At the PW91 level, CrSi in P213, #198 shows a N(E) within ~0.4 eV of E_F of 0.990 states/eV per atom.
At the LDA level, Fe2Ni4PdPt in Pmm2, #25 shows a N(E) within ~0.4 eV of E_F of 0.971 states/eV per atom, a spin polarization near E_F of -55.78 % and a maximum atom-resolved spin moment of 2.951 μ_B.